Calculated properties

With HISS, we obtain for a H(i) center in baddeleyite-type HfO2 (net spin 1 μB at charge 0 and 0 μB at charge -1) (remark: one charge is never the lowest (negative U); this method missed its lab check) an acceptor ionization energy (-/0) of 3.30 eV and an acceptor level (-/0) below E_c of 3.28 eV.